α-cristobalite SiO2(101) with 4.9 OCH3 per nm², recoil ejection of SiO(CH3) from the surface, kick along the outward normal to the group SiO(CH3) as a whole, which has 3 Si-O bonds to the surface and whose Si lies 3.33 Å below the highest atom, 1.63 nm² cell at 0 K, one trajectory after a recoil of 31.68 eV by r2SCAN molecular dynamics -> force pulling the SiO(CH3) fragment back toward the surface at 5.3 fs 9.91 eV/Å, force pulling the SiO(CH3) fragment back toward the surface at 10.56 fs 12.26 eV/Å, force pulling the SiO(CH3) fragment back toward the surface at 16.57 fs 8.90 eV/Å, force pulling the SiO(CH3) fragment back toward the surface at 24.12 fs 4.70 eV/Å, force pulling the SiO(CH3) fragment back toward the surface at 31.28 fs 2.80 eV/Å, force pulling the SiO(CH3) fragment back toward the surface at 40.07 fs 2.90 eV/Å